single Ta atom adsorbed on the bcc W(110) surface in each periodic cell (slab cell with in-plane area A = 114 Å^2) was studied in PBEsol + Boltzmann transport (remark: the same calculation in r2SCAN missed its lab check), where its 1 - p (0 for a specular surface) equals 0.389, its current-direction-averaged slope of film resistivity versus inverse thickness per surface, thick-film limit equals 5.22 μΩ cm nm, its (ρ − ρ_bulk)·d per surface of a thick film, current parallel to [001] equals 6.39 μΩ cm nm, its (ρ − ρ_bulk)·d per surface of a thick film, current parallel to [1-10] equals 4.05 μΩ cm nm, its diffuse surface scattering cross section per defect equals 37.4 Å² and its Δ(ρd) at 1 defect/nm², relative to the clean surface equals 5.02 μΩ cm nm. bcc Mo(100) with 8.2 C atoms per nm², deposited at random and annealed (mean of 2 samples, 159 Å² surface cell) was studied in PBEsol + Boltzmann transport (remark: the same calculation in r2SCAN missed its lab check; the bare face reconstructs in this cell), where its 1 - p (0 for a specular surface) equals 0.760 and its slope of film resistivity versus inverse thickness per surface, thick-film limit equals 9.32 μΩ cm nm. L12 Al3Zr(111) roughened by 0.5 monolayer of its own atoms on random lattice sites (average of 2 samples, 116 Å² surface supercell) was studied in PBEsol + Boltzmann transport (remark: the same calculation in r2SCAN missed its lab check on pure metals; a wider cell would probably scatter more), where its 1 - p (0 for a specular surface) equals 0.619 and its slope of film resistivity versus inverse thickness per surface, thick-film limit equals 10.66 μΩ cm nm. Within r2SCAN + Boltzmann transport, O/Rh(100) (fcc) with one O adatom per cell (slab cell with in-plane area A = 116 Å^2) (remark: this method missed its lab check) is found to have a 1 - p (0 for a specular surface) of 0.580, a slope of film resistivity versus inverse thickness per surface, thick-film limit of 3.86 μΩ cm nm, a diffuse surface scattering cross section per defect of 19.7 Å² and a Δ(ρd) at 1 defect/nm², relative to the clean surface of 1.31 μΩ cm nm. Within PBEsol + Boltzmann transport, bare, flat fcc Ir(110) surface (minimal surface repeat unit) (remark: the same calculation in r2SCAN missed its lab check) is found to have a 1 - p (0 for a specular surface) of 0.483, a current-direction-averaged slope of film resistivity versus inverse thickness per surface, thick-film limit of 3.35 μΩ cm nm, a (ρ − ρ_bulk)·d per surface of a thick film, current parallel to [1-10] of 2.45 μΩ cm nm, a (ρ − ρ_bulk)·d per surface of a thick film, current parallel to [001] of 4.25 μΩ cm nm, a degree of diffuse electron scattering 1 - p without relaxation (0 when purely specular) of 0.456 and a thickness-normalized surface resistivity contribution, Δρ·t per surface, thick film, hypothetical perfectly diffuse surface of 6.94 μΩ cm nm. Within PBEsol + Boltzmann transport, hcp Ru(11-20) with a flat, clean surface (minimal surface repeat unit) (remark: the same calculation in r2SCAN missed its lab check) is found to have a 1 - p (0 for a specular surface) of 0.633, a current-direction-averaged slope of film resistivity versus inverse thickness per surface, thick-film limit of 4.89 μΩ cm nm, a (ρ − ρ_bulk)·d per surface of a thick film, current parallel to [0001] of 2.70 μΩ cm nm, a (ρ − ρ_bulk)·d per surface of a thick film, current parallel to [1-100] of 7.09 μΩ cm nm, a degree of diffuse electron scattering 1 - p without relaxation (0 when purely specular) of 0.635 and a thickness-normalized surface resistivity contribution, Δρ·t per surface, thick film, hypothetical perfectly diffuse surface of 7.73 μΩ cm nm. fcc copper (110) surface with 3.7 oxygen atoms per square nanometer, deposited at random sites and annealed (average of 2 samples, 108 Å² surface supercell) was studied in r2SCAN + Boltzmann transport (remark: this method missed its lab check), where its 1 - p (0 for a specular surface) equals 0.626, its current-direction-averaged slope of film resistivity versus inverse thickness per surface, thick-film limit equals 8.24 μΩ cm nm, its (ρ − ρ_bulk)·d per surface of a thick film, current parallel to [1-10] equals 7.95 μΩ cm nm and its (ρ − ρ_bulk)·d per surface of a thick film, current parallel to [001] equals 8.53 μΩ cm nm. CsCl-type IrAl(110) with one surface Al vacancy per cell (slab cell with in-plane area A = 101 Å^2) was studied in r2SCAN + Boltzmann transport (remark: this method missed its lab check on pure metals; a wider cell would probably scatter more), where its 1 - p (0 for a specular surface) equals 0.362, its current-direction-averaged slope of film resistivity versus inverse thickness per surface, thick-film limit equals 15.71 μΩ cm nm, its (ρ − ρ_bulk)·d per surface of a thick film, current parallel to [001] equals 9.42 μΩ cm nm, its (ρ − ρ_bulk)·d per surface of a thick film, current parallel to [1-10] equals 21.80 μΩ cm nm, its diffuse surface scattering cross section per defect equals 11.5 Å² and its Δ(ρd) at 1 defect/nm², relative to the clean surface equals 5.01 μΩ cm nm.